compound & space group & case & method & remark & result \\
\hline
orthorhombic Ca4MgTe3S2 & Imm2, orthorhombic & - & LDA & - & formation energy -1.74 eV/atom \\
BeHgGeSe4 & I-4 & - & r²SCAN & - & mean electron effective mass 0.14 m_e \\
orthorhombic Sc-Ti-Ag compound ScTiAg2 & Pmma, orthorhombic & - & SevenNet-l3i5 (machine-learned potential) & doubtful: it relaxed to a cell whose proportions differ from the given one's by over 8%; without LO-TO splitting & highest zone-center phonon frequency 203 cm-1 \\
trigonal zinc hafnium nitride ZnHfN2 & P3m1, trigonal & uniaxial [0001] strain of +1.5% & GGA-PBEsol & - & energy relative to the unstrained cell 2.487 meV/atom; uniaxial stress, positive in tension 4.981 GPa \\
rhombohedral scandium silver telluride ScAgTe2 & R3m, rhombohedral & - & r²SCAN & doubtful: it includes the strain energy of another functional's geometry & energy relative to the P-3m1 structure -5.92 meV/atom \\
monoclinic Hf-Mn-Fe-Al compound HfMnFe6Al4 & C2/m, monoclinic & - & rMS-RPBEl & - & calculated band gap 0.00 eV \\
Mo3S3Se2Te & P3m1 & - & GFN1-xTB (tight binding) & doubtful: it relaxed to a cell whose proportions differ from the given one's by over 8% & lowest optical phonon at the zone centre (negative if imaginary) 19.80 cm⁻¹ \\
orthorhombic Bi2S2BrCl & Pmm2, orthorhombic & - & DD-r²SCANH & - & calculated band gap 2.50 eV \\
rhombohedral rubidium potassium lanthanum bromide RbK2LaBr6 & R3, rhombohedral & - & r²SCAN+SOC & - & calculated smallest direct gap 4.406 eV \\
orthorhombic SnHf2SiO8 & Cmmm, orthorhombic & - & evGW@r²SCAN & - & calculated smallest direct gap 4.494 eV \\
rhombohedral Sb2Se2Te & R3m, rhombohedral & uniaxial [1-100] strain of -1.2% & HSE06+D3(BJ) & - & calculated smallest direct gap 0.456 eV; energy relative to the unstrained cell 0.818 meV/atom; uniaxial stress, positive in tension -0.934 GPa \\
cubic In-Ga compound In3Ga & Pm-3m, cubic & - & PET-OMAD-S (machine-learned potential) & - & bulk modulus 46 GPa \\